compound, symmetry, method, E_f [eV/atom]
MnBiCa2O6, "P21/c, no. 14", HSE06 hybrid DFT, -2.0
MnLaN2, "Pmmn, no. 59", r2SCAN meta-GGA, -1.1